Computed values

Compound & Space group & Theory & Result \\
\hline
La2MnCrO6 & P-1 & r2SCAN+U & Mn–O nearest-neighbor distance 1.93 Å; Cr–O nearest-neighbor distance 1.98 Å; La–O nearest-neighbor distance 2.41 Å \\
C$_{12}$H$_{16}$Cl$_{4}$CuN$_{2}$ & #15 & r2SCAN+rVV10 & magnetic moment per atom 0.0 μB per atom \\
RuCoScSi$_{2}$ & #119 & r2SCAN & plasma frequency ω$_{p}$ 4.80 eV; v$_{F}$,rms 5.88 ×10⁵ m/s; resistivity–mean free path product (ρλ) 12.7 ×10⁻¹⁶ Ω m²; minimum plasma frequency 4.16 eV; largest principal value of ω$_{p}$ 5.86 eV; ρ × λ (best axis) 8.79 ×10⁻¹⁶ Ω m² \\
LaNaSe$_{2}$ & #166 & r2SCAN+rVV10 & La quadrupolar coupling constant C$_{Q}$ (absolute value) 16.6 MHz; highest NQR transition frequency for La 3.55 MHz; V$_{zz}$ at the Se nucleus -0.057 ×10²¹ V/m²; electric field gradient asymmetry η at the selenium nucleus 0.00 \\
Ho$_{2}$PmK$_{3}$S$_{6}$ & #12 & r2SCAN+rVV10 & electron effective mass m$_{e}$* along the b direction 0.50 m_e; m$_{e}$* along a 0.50 m_e; out-of-plane (⊥ ab) electron effective mass m* 0.72 m_e \\
Cr$_{4}$Mn$_{5}$O$_{12}$ & #2 & r2SCAN+U & elastic constant C$_{45}$ 5.0 GPa; elastic constant C$_{46}$ 4.2 GPa; elastic constant C$_{56}$ -2.5 GPa \\
Y4SnSbTe2 & P2/m & r2SCAN+rVV10 & density of electronic states at ε$_{F}$ 0.25 per eV per atom \\
MnDyCsCl$_{6}$ & #149 & r2SCAN+U+rVV10 & average partial charge on cesium by Bader partitioning 0.90 e; average partial charge on dysprosium by Bader partitioning 2.13 e; average partial charge on manganese by Bader partitioning 1.46 e; average partial charge on chlorine by Bader partitioning -0.75 e \\